First-principles data

crystal  symmetry  functional  volume [Å³/atom]
La4YN5  I4/m  r2SCAN  17.9